Ba3Mg6CuAg2In3 [Fmm2, no. 42] by r2SCAN (remark: doubtful: it includes the strain energy of another functional's geometry) → enthalpy of mixing ΔH_mix from the I4mm end members BaMg2AgIn and BaMg2CuIn -3.758 meV atom⁻¹